DFT results

PBEsol+D3 run on carbon dioxide phase III, uniaxial [100] strain of +1.2% finished: reciprocal of the direction-averaged inverse hole effective mass = 2.646 m_0
GW (G₀W₀@PBEsol) run on ordered Mg0.2Cd0.8Te in R3m finished: calculated band gap = 1.58 eV